First-principles data

Compound, Space group, System, Functional, Remark, Result
CaRhSi(101) surface, P4/nmm, 14.0 Å thick film, HSE06, -, work function Φ 4.3 eV
Fe4Pt2Pd3(100) surface, C2/m, 16.0 Å thick film, PBEsol, -, density of electronic states g(E) within roughly 0.2 eV on either side of the Fermi level 0.908 states/eV per atom; maximum local spin moment 3.166 μB
NiCu2Sn4, C2/m, -, r²SCAN, -, E_f 0.0 eV per atom
Ba2SrAu, P4/mmm, "neutral gold vacancy defect (Vac_Au), 32-atom host supercell", optB88-vdW, -, density of electronic states g(E) within roughly 0.4 eV on either side of the Fermi level 1.113 states/eV per atom
ZrTaS2Te2, P3m1, "V substituting for Ta, 1 in 4", rVV10, -, density of electronic states g(E) within roughly 0.4 eV on either side of the Fermi level 0.464 states/eV per atom; degree of spin polarisation around E_F 10.11 %; net spin magnetic moment per cell 2.805 μB; maximum local spin moment 1.891 μB
Y2ScInN4, Pmm2, "neutral Sc-on-Y antisite (site 1 of 2), 32-atom cell, from the pure elements", LDA, doubtful: it includes the strain energy of another functional's geometry, defect formation enthalpy ΔH_f 0.0 eV
Cs4TlCl5, I4, "(110) surface, 22.7 Å film", LDA, -, electron affinity (EA) 1.3 eV
BeZnTe2(010) surface, Cm, 6.2 Å thick film, PBEsol, -, ionization energy 5.3 eV
Ba4Zn6TlGaSn8, I-42m, -, PBEsol, -, V/N 26 Å³ per atom
Cd5ZnS2Te4, P1, "neutral sulfur vacancy defect (Vac_S) (next to 4 Cd), 24-atom cell, μ_i = μ_i(pure element)", MACE-MPA-0+D3(BJ) (machine-learned potential), -, defect formation enthalpy ΔH_f 2.5 eV
La5YSb6(010) surface, C2/m, 13.6 Å thick film, r2SCAN+SOC, -, theoretical energy band gap 0.0 eV
N2S3Cl2, P2_1, "atomically thin sheet, 2-layer", HSE06+D3, -, theoretical lowest direct bandgap 2.766 eV; reciprocal of the direction-averaged inverse hole effective mass 1.761 m_0
TiVO4(001) surface, C2/m, 6.2 Å thick film, HSE06, -, avg. NN distance r_NN 1.751 Å; geometric slab thickness excluding atomic radii 6.471 Å; minimum interatomic distance 1.550 Å
ordered Hf1.5Zr0.5Pd(110) surface, P4mm, 4.6 Å thick film, r²SCAN, -, work function Φ 4.0 eV
TaMoO4(100) surface, Cmmm, 13.9 Å thick film, HSE06, -, work function Φ 4.1 eV
CaCuAl(100) surface, I4/mmm, 8.6 Å thick film, HSE06, -, theoretical energy band gap 0.0 eV
Rb2PdF3Br(110) surface, Amm2, 3.6 Å thick film, vdW-DF-C09, "doubtful: the cells may differ in a second way, such as a distortion that only some of them made, so their differences needn't come from the stated change", ionization energy 4.9 eV
La3Mn2Sb3O14, R-3m, "Al substituting for Mn (8-fold site), 1 in 4", r²SCAN, -, a 7.583 Å; lattice parameter c 17.73 Å; average bond length at the dopant site (2 nearest neighbors) 1.731 Å; volume change per atom 0.209 %
Mg5VRh6(010) surface, Cmmm, 12.9 Å thick film, N12, -, surface energy σ 1.6 J m-2
Au2ZnAl2, Pmmn, -, LDA, doubtful: it includes the strain energy of another functional's geometry, E_f -0.4 eV per atom
KBiSTe(11-20) surface, R3m, 6.4 Å thick film, PBEsol, -, electron affinity (EA) 3.4 eV
ScRhGe(010) surface, Pnma, 8.2 Å thick film, r²SCAN, -, work function Φ 4.1 eV
Cd5ZnS3Te3, Cm, "substitutional indium on the cadmium site (In_Cd) (site 2 of 5), substituted fraction x = 1/15", HSE06, -, theoretical largest spacing between adjacent energy levels near the Fermi level 1.106 eV; theoretical energy gap between occupied and unoccupied states 0.000 eV
CeRh2Ge2, I4/mmm, "(100) surface, 6.2 Å film", HISS, doubtful, work function Φ 4.0 eV